[r²SCAN] Y4CuSeS2 in No. 10, Te_Se defect, site fraction 1/4: a-axis length = 6.973 Å, b = 3.926 Å, unit cell dimension c = 7.011 Å, average distance from the dopant site to its 6 nearest neighbors = 2.980 Å, change in average atomic volume = 1.490 %
[r²SCAN] AsP3 in No. 146, Sb_As defect, site fraction 1/18: a-axis length = 7.946 Å, unit cell dimension c = 4.560 Å, average distance from the dopant site to its 3 nearest neighbors = 2.574 Å, change in average atomic volume = 0.668 %